DFT results

According to harmonic transition-state theory on rev-vdW-DF2, the reaction NbCp(CO)3* → NbCp(CO)2* + CO* on Si-terminated NbSi2(10-12) (remark: this method missed its lab check on barriers; the surface itself rearranges; the barrier may be too low, as DFT didn't follow the whole path; the barrier may be far too high, as the path may not begin at the reactant's lowest pose; an earlier saddle may be higher) has a log10 of the forward rate constant in s⁻¹ at 200 °C of 8.9, a log10 of the forward rate constant in s⁻¹ at 300 °C of 9.7 and a log10 of the forward rate constant in s⁻¹ at 400 °C of 10.2.
At the HSE06 level, the N vacancy (VN) in hexagonal gallium(III) nitride (charge 0, spin 1/2, about Cs symmetry, nucleus: Ga with 3 N at 1.95 to 1.96 Å, with the most spin) (remark: the isotropic part lacks core polarization) shows a ⁶⁹Ga isotropic hyperfine coupling of 766 MHz and a ⁶⁹Ga anisotropic hyperfine parameter b (A∥ = a + 2b) of 32.7 MHz.
At the r2SCAN level, Sr on Ga's site in ZnInGaO4 [R3m] shows a dNN(Sr–O) at q = 0 of 2.23 Å, a distance of the Sr atom from the lattice site, charge 0 of 0.03 Å, a dNN(Sr–O) at q = -1 of 2.25 Å and a distance of the Sr atom from the lattice site, charge -1 of 0.08 Å.
According to RPBE on r2SCAN geometries, an Ag atom inserted into amorphous WN (geometry-optimized from the largest cavities, site average) (remark: not checked against measurements; a learned potential made the glass; the glass settled further at some sites) has a formation energy in the Ag-rich limit (bulk Ag reference) of 2.06 eV.
According to RPBE ΔSCF on r2SCAN+rVV10 geometries, a surface Ru atom (bonded to H, O and 9 Ru; 1.1 Å below the adsorbate-free surface's top heavy atom; one of 2 alike) beside reacted SiHCl3 (split into Cl2Si (on O and Ru), H (on Ru) and Cl (on Ru)) on 0.25 ML O(hcp)/Ru(0001)-(2×2) (adsorbate coverage of 0.99 per nm²) (remark: its lab check passed, but had no case like this; other products may be lower) has a Ru 3d5/2 core-electron binding energy (CEBE) from EF on a scale anchored to one measured line of 280.03 eV and a ΔEB(Ru 3d5/2) relative to the substrate line of 0.03 eV.
At the r2SCAN level, O-site N neighboring interstitial H (N_{O}–H_{i}) in hafnon (hafnium orthosilicate) (charge 0, C1 symmetry, local vibrational mode: the 3rd highest of 3, a bend or wag of H across its bond to N, in a phonon gap) shows a mode kinetic energy fraction on the defect H of 0.79, a mode kinetic energy fraction on the defect N of 0.11 and a tilt of the defect H atom's oscillation direction away from the c-axis of 26 deg.
According to PBEsol, the rock-salt TaC(001) / hcp Ru(0001) junction (listed from the bottom up, matched at 3:5 surface cells, strained by up to 2.5%, each crystal's close-packed rows turned from the last one's by 14°) (remark: the same calculation in r2SCAN missed its lab check; an idealized interface) has a work of adhesion (WoA) at the bottom TaC/top Ru interface of 3.48 J/m².
According to HSE06 (partly with r2SCAN force constants) + T-matrix and Boltzmann transport, Hf-site Al (AlHf) in baddeleyite-type hafnium dioxide (q = -1, defect density 1×10²⁰ cm⁻³, without phonon-carrier scattering, orientational average) (remark: the same calculation in r2SCAN missed its lab check on dopants that give free carriers; the defect's scattering is probably a little low; the host's anharmonic force constants fit less well than usual) has a relative decrease in lattice thermal conductivity κL at 300 K of 15 % and an increase in thermal resistivity at 300 K of 14 m K/kW.
According to r2SCAN, Ga in fcc Al: grain-boundary diffusion, Σ9 (221)[1-10] symmetric tilt (remark: this method missed its lab check) has a segregation energy from the energetically most favorable site in bulk aluminum (negative if exothermic) of -0.21 eV.
At the r2SCAN+rVV10 level, the band of the Si-Se stretch of SeH bonded to Si (mixed with the motion of the slab's own bonds; one mode per cell) at the reacting site after the step H2Se(g) → SeH* + H* (at the two atoms of one dimer (bare Si and bare Si)) on Si (001) (2×1 phase, Cl-capped elsewhere) (2.4 nm² supercell) (remark: the product may have lower forms) shows a d_avg of the bonds involved in the stretching mode of 2.283 Å, a Cartesian force constant of the bonded pair projected onto the bond axis of 10.6 eV/Å² and a contribution of the assigned motion to the band of 62 %.
According to RPBE//rev-vdW-DF2, CH3CO adsorbed on the Cu (111) facet (remark: the same calculation in rev-vdW-DF2 missed its lab check) has a reaction energy to form it from the gases CH4, H2O and H2 of 3.45 eV.
According to r2SCAN, a Zn atom (bonded to 5 O at 1.96 to 2.11 Å) in In-Ga-Zn oxide (amorphous, 2:2:1 metal atomic ratio) (pristine, quenched model 3) (remark: such values missed their lab check; a learned potential made the glass) has a ⁶⁷Zn C_Q of 30.1 MHz and an asymmetry ηQ of the quadrupole coupling tensor of 0.14.
According to DD-r2SCAN, interstitial H next to interstitial O in β-Si3N4 [P63/m] (net spin 1 μB at charge 0 and 0 μB at charge -1, in a metastable form at charge -1) (remark: one charge is never the lowest (negative U); such values missed their lab check) has a FWHM at 0 K of the luminescence from electron capture by a centre of charge 0 of 0.50 eV.
At the B3LYP-D4/C-PCM level, the intermediate in the aqueous cleavage of the Al-O bond of Al(OH)F(H2O)-OAl(OH)2(H2O) (a cluster model of Al2O3) by F⁻ (3 further explicit waters, etchant at 1 mol/L, a path on which the metal first binds the new group; at this point: with the bond whole and a new group other than water on the metal) shows an Al–O_LG distance (LG: leaving group) of 1.785 Å.
At the RPBE ΔSCF on r2SCAN+rVV10 geometries level, a Si atom (in C3H9Si; bonded to 3 C, and to Ta of the surface) of reacted SiMe3Cl (split into C3H9Si (on Ta) and Cl (on Ta)) on adsorbate-free cubic-phase TaN(100) with structural distortion (adsorbate coverage of 0.65 per nm²) (remark: not checked against measurements; the thin slab distorts; the surface is metastable, as it has a lower form; the slab is probably too thin, so it may be 0.4 eV off; other products may be lower) shows a binding-energy shift ΔEB of the Si 2p3/2 level from that of Si bound to 3 C and Cl in gaseous (CH3)3SiCl after addition of the adsorbate-free surface's work function φ of -4.20 eV.
According to r2SCAN ΔSCF, an O atom (neighbours Ga at 1.86 Å (which has 4 O), In at 2.18 Å (4 O), In at 2.19 Å (5 O), Zn at 2.22 Å (4 O); 2.68 Å from the defect) at an O vacancy holding one H (charge +1; as H on metal; the missing O was bonded to 2 Ga and 1 Zn; nearest metals Ga at 1.8 Å, Zn at 1.9 Å, Ga at 2.6 Å, Ga at 2.7 Å and Ga at 3.7 Å) in In-Ga-Zn oxide (amorphous, 2:1:1 metal atomic ratio) (remark: not checked against measurements; a learned potential made the glass; without the cell's charged background, about 0.2 eV higher per unit of positive charge) has an O 1s core-level binding energy shift relative to the O average in the defect-free film of 0.72 eV.
According to harmonic transition-state theory on optB88-vdW//rev-vdW-DF2, the reaction Mo(C6H6)* → Mo* + C6H6* on Si-terminated Mo3Si(110) (remark: the same calculation in rev-vdW-DF2 missed its lab check on barriers; a much lower path may exist; DFT didn't follow the whole path) has a log10 of the forward rate constant in s⁻¹ at 200 °C of -14.0, a log10 of the forward rate constant in s⁻¹ at 300 °C of -9.5, a log10 of the forward rate constant in s⁻¹ at 400 °C of -6.4 and a log10 of the reverse rate constant in s⁻¹ at 300 °C, per site at unit coverages of 3.4.
According to r2SCAN, an interstitial N at the Σ5 symmetric tilt grain boundary (310)[001] in Al3Sc with the L12 (Cu3Au) structure (A = 1.06 nm² per solute) (remark: not checked against measurements) has a lowest segregation energy relative to an interstitial site in bulk Al3Sc (negative = favored) of -1.18 eV.
At the scalar-relativistic ωB97M-V level, an isolated neutral Cl–Cd atom pair (lowest-lying state found, classical elastic scattering, repulsive part of the interaction, vs. relative kinetic energy) (remark: not checked against measurements; the basis may hold a barely bound electron too tightly) shows a transport cross-section σtr at E = 3000 eV of 0.636 Å².
At the DD-r2SCAN level, Si-site Re (ReSi) in alpha-quartz silicon dioxide (most favourable atomic arrangement for each defect charge) (remark: the supercell may bias an open shell's anisotropy; not checked against measurements) shows a lowest eigenvalue of the elastic dipole tensor in charge state 0 (positive for lattice expansion) of 0.0 eV, a median of the three elastic dipole tensor eigenvalues for the defect with charge 0 (positive when the crystal tends to expand) of 2.7 eV and a largest principal value of the elastic dipole tensor in charge state 0 (positive for lattice expansion) of 7.1 eV.
According to r2SCAN+rVV10, a free-standing (110) film of 6 cation layers cut from tetragonal (P42/nmc) ZrO2 (indexed on a 3.6 × 3.6 × 5.2 Å cell, with 1 × (O replaced by 2 F) on each face per 26 Å² cell) (remark: not checked against measurements; it may have no barrier to the lower form; only metastable; the k-mesh can miss a band edge) has an E_vac − E_VBM at the surface with the higher E_vac of 8.26 eV, an ionisation energy on the lower-vacuum-level side of 8.21 eV, an E_vac − E_CBM at the surface with the higher vacuum level of 3.89 eV, an E_vac − E_CBM on the side where the vacuum level is lower of 3.83 eV and a calculated energy band gap (counting any surface states) of 4.38 eV.
According to HSE06, an adatom of H on free-standing monolayer PdSe2 (pentagonal) has an equilibrium charge state at midgap of 0.00 e, a largest stable q (signed) of 1 e and a minimum stable charge state of -1 e.
At the r2SCAN+rVV10 with PBEsol's Born charges and ε∞ level, the Ruddlesden–Popper (RP) compound Sr3Ti2O7 (stress-free, space group I4/mmm, the ideal Ruddlesden-Popper cell's axes a ≤ b, single domain at 0 K and fixed strain) (remark: this method missed its lab check) shows a dielectric constant along b between fields of ±1 MV/cm of 113, an induced polarization ΔP along b at E = 1 MV/cm of 9.93 μC cm⁻² and a volumetric capacitive energy density at 1 MV cm⁻¹ along b of 4.53 J/cm³.
According to ωB97M-V//ωB97X-D3(BJ), the gas-phase silylation IrCp(CO)2 + SiH4 → Ir(SiH3)(CO)2 + CpH (remark: not checked against measurements) has a ΔrH(298 K) of 151.3 kJ mol⁻¹, a Gibbs free energy of reaction at 100 °C and 1 bar of 134.0 kJ mol⁻¹, a Gibbs free energy of reaction at 200 °C and 1 bar of 129.4 kJ mol⁻¹, a Gibbs free energy of reaction at 300 °C and 1 bar of 124.9 kJ mol⁻¹ and a Gibbs free energy of reaction at 400 °C and 1 bar of 120.5 kJ mol⁻¹.
At the LDA level, wurtzite AlN with Gd on 41.7% of the cation sites (stress-free, one quasi-random Al28Gd20N48 cell, uniform polarization reversal through the layered hexagonal structure) (remark: the same calculation in r2SCAN+rVV10 missed its lab check; real films switch at far lower fields) shows an intrinsic coercive field from the maximum slope of the switching path, forward of 16.7 MV/cm and an Ec,int from the path's maximum slope, backward direction of 19.9 MV/cm.
According to CCSD(T)//ωB97X-D3(BJ), the reaction of PtCl2(CO)2 with HCOOH to form Pt(HCOO)Cl(CO)2 and HCl in the gas phase (remark: the same calculation in ωB97M-V missed its lab check on activation energies; its basis overbinds saddles with such heavy atoms, so the barrier is probably too low) has a H(TS) − H(separated reactants) at 298 K on the singlet (S = 0) surface of 37.2 kJ mol⁻¹.
According to r2SCAN-D4/SMD//B3LYP-D4, Si–O bond cleavage in Si(OSiH3)F2-OSiH3 (a cluster model of SiO2) by H2O2 in aqueous solution with the reagent's O–O bond left intact (3 additional explicit water molecules, 1 M etchant, associative mechanism) (remark: this method missed its lab check) has a Gibbs free energy of the reactant complex relative to the separated reactants at 25 °C of 28.6 kJ mol⁻¹, a G_rel of the intermediate (adduct, 25 °C, separated reactants as reference) of 44.4 kJ mol⁻¹, a G_rel of transition state 2 (H transfer and Si–O bond rupture, 25 °C, zero at the isolated reactants) of 69.0 kJ mol⁻¹ and a Gibbs energy ΔG of the post-reactive complex relative to the reactants at infinite separation (25 °C) of 56.2 kJ mol⁻¹.
According to ωB97M-V//ωB97X-D3(BJ), the unimolecular decomposition InH2F⁻ → H⁻ + InHF in vacuum (remark: not checked against measurements) has an E_diss at 0 K of 3.05 eV.
According to rev-vdW-DF2, AlBr2I* → AlBr2* + I* on the Al-terminated Al3Ta(110) surface (remark: this method missed its lab check) has a barrier height from the adsorbed reactant to the transition state of 0.37 eV and an Ea,app (from the gas-phase reactant) of -2.16 eV.
At the PBE0-D3(BJ)//ωB97X-D3(BJ) level, the gas-phase dissociation GeMeEt → GeEt + CH3 (remark: not checked against measurements) shows a 0 K bond dissociation energy of 2.67 eV.
According to PBEsol, randomly placed interstitial B atoms in Mo [Im-3m] (3.0 per 100 lattice sites) has a smallest nearest-neighbour separation between boron atoms of 2.82 Å, a shortest B–Mo distance of 1.99 Å and a smallest nearest-neighbour separation between molybdenum atoms of 2.43 Å.
At the HSE06 on r2SCAN geometries level, an In atom (bonded to 5 O at 2.13 to 2.18 Å) in amorphous In-Ga-Zn oxide (In:Ga:Zn = 2:1:3) (defect-free, quenched sample 1) (remark: such values missed their lab check, which had only other elements; a learned potential made the glass) shows a ¹¹⁵In quadrupole coupling C_Q (eQV_zz/h) of 183 MHz.